DFT results

When V_Si near the polar-face nitrided SiO₂–4H-SiC interface (3.8 Å into the 4H-SiC from interface 2, the C face, (000-1), of 4H-SiC against nitrided SiO2, at a site bonded to 4 C) is calculated with HISS (remark: one site in one model; the defect moves or rebonds away from this site; its rebonding leaves an atom further out short of a bond; the same calculation in HSE06 missed its lab check), the effective correlation energy U_eff at charge state +1 is 1.19 eV and the effective correlation energy U_eff at charge state 0 is -0.67 eV.
We ran HSE06 on r2SCAN geometries on an O atom (bonded to 1 Ga and 3 Zn; 3.43 Å from the defect) at an O vacancy with one H 2.4 Å away (charge -1; as H on metal; the missing O was bonded to 1 Ga and 3 Zn; the metals nearest to the vacant site are Zn at 1.6 Å, Ga at 1.8 Å, Zn at 2.0 Å, Zn at 2.5 Å and Zn at 3.5 Å) in amorphous oxide of Ga and Zn in the atomic ratio 1:2 (remark: such values missed their lab check; a learned potential made the glass; metals trap two of the electrons, and in HSE06 such forms are almost never as stable as charge +1) and found that its ¹⁷O quadrupolar coupling constant C_Q is -3.43 MHz.